Simulation summary

r2SCAN+U gives trigonal NaHgNpBr6 in P312 a mean Bader basin volume (Na) of 9.4 Å³, a mean Bader basin volume (Hg) of 21.9 Å³, a mean Bader basin volume (Np) of 22.3 Å³ and a mean Bader basin volume (Br) of 38.8 Å³. r2SCAN predicts that monoclinic BaRhGe in P21/c has a field gradient Vzz (Ge) of 14.4 ×10²¹ V/m², a field gradient's asymmetry (Ge) of 0.85, a quadrupole coupling size (Ge) of 68.3 MHz and a highest NQR line (Ge) of 10.7 MHz. r2SCAN gives cubic Ba2Ca6Ir in Fm-3m a reflectance (450 nm) of 54 %, a reflectance (550 nm) of 49 %, a reflectance (633 nm) of 50 % and a reflectance (650 nm) of 50 %. r2SCAN+rVV10 predicts that NaPuGe2Br8 in P2/m has a net magnetic moment of 0.42 μB per atom. r2SCAN gives tetragonal CeRhAl4Si2 in P4/mmm a density of 4.74 g/cm³. r2SCAN predicts that A-site-ordered perovskite calcium copper ruthenate has a mean spins with what they induce (Cu) of 0.50 μB and a mean spins with what they induce (Ru) of 1.62 μB. r2SCAN+rVV10 gives monoclinic CdBi2 in C2/m a colour CIELAB (L*) of 90, a colour CIELAB (a*) of 1, a colour CIELAB (b*) of 1 and a colour CIELAB (C*) of 1. r2SCAN+rVV10 gives monoclinic BaHfCl6 in C2/c a nearest neighbours (Hf–Cl) of 2.43 Å and a nearest neighbours (Ba–Cl) of 3.14 Å. HSE06 gives CuCrF5 in C2/m a sizes of the largest moments within atomic spheres (Cr) of 2.42 μB and a sizes of the largest moments within atomic spheres (Cu) of 0.82 μB. r2SCAN+U gives AgCuF3 in C2/c a net magnetic moment of 0.00 μB per atom. r2SCAN predicts that SrCa2SbO6 in R-3 has a net magnetic moment of 0.10 μB per atom. r2SCAN predicts that tetragonal K2CrH5 in P4/mmm has a mean Bader charge (K) of 0.82 e, a mean Bader charge (Cr) of 1.27 e and a mean Bader charge (H) of -0.58 e.